Computed values

PBEsol predicts that In2 Sb1 [P6₃/mmc, #194] (on the lattice of In2Bi) (remark: doubtful) has a mean density of states in a window of roughly ±0.2 eV centred on E_F of 0.379 states/eV per atom.

PET-OMat-S (machine-learned potential) gives BaSrPdAg [Amm2] (+1% biaxial strain in the (001) plane) (remark: without LO-TO splitting) a highest optical phonon frequency at Γ of 116 cm⁻¹.

PBEsol gives Ge2 Hf1 O8 Ti1 [Cmm2, #35] a heat of formation of -2.5 eV/atom.

GW (G₀W₀@HSE06) predicts that As1 B2 Sb1 [R3m, #160] (-1.5% uniaxial strain along [1-100]) has a calculated smallest direct gap of 2.384 eV.

PBEsol gives Al1 B1 P2 [P-4m2, #115] (+1% biaxial strain in the (001) plane) (remark: without LO-TO splitting) a highest optical phonon frequency at Γ of 657 cm⁻¹.

HSE06 gives Al1 Ta2 [I4/mmm, #139] an atomic volume of 17 A^3/atom.

LDA predicts that barium hexafluorosilicate [R-3m, #166] (+2% uniaxial strain along [0001]) has a strain energy of 2.161 meV/atom and a uniaxial stress (tension positive) of 2.798 GPa.

HSE06 gives Au1 Ba1 Cu1 F6 [C2, #5] a lowest ω_opt(Γ) (< 0 if imaginary) of 52.76 cm⁻¹.

PBEsol gives Ba3 O1 S2 [P-3m1, #164] (+2.4% uniaxial strain along [1-100]) a strain energy of 2.128 meV/atom and a uniaxial stress (tension positive) of 1.010 GPa.

PBEsol gives Ge3 Pb1 Si3 Sn1 [Pm, #6] (-1.6% biaxial strain in the (001) plane) an atomic volume of 24 A^3/atom.

r2SCAN gives Ge1 Nb1 Ni1 [F-43m, #216] (on the lattice of NbNiSn) a magnetic moment per atom of 0.0 μB per atom.

LDA gives H4 Lu2 Te1 [R-3m, #166] (remark: doubtful: the gap is so narrow that the bands may be inverted) an orientationally averaged effective hole mass (harmonic average) of 0.074 m_0.